Computed values

crystal; space group; functional; remark; E_f [eV/atom]
Ta4Ru5Ag; C2/m, #12; HSE06; doubtful: it includes the strain energy of another functional's geometry; -0.34